Computed values

Compound  Space group  Method  Elastic constant (C11) [GPa]  Elastic constant (C12) [GPa]  Elastic constant (C13) [GPa]  Elastic constant (C33) [GPa]  Elastic constant (C44) [GPa]  Elastic constant (C66) [GPa]
gallium sesquiselenide  I4$_1$md  r²SCAN+rVV10  73.8  14.5  11.3  47.1  21.0  6.6